Simulation summary

| Compound | Space group | Theory | Bulk modulus [GPa] | measured |
|---|---|---|---|---|
| rubidium fluoride | Fm-3m | PBE+D4 | 26 | bulk modulus 26.2 GPa |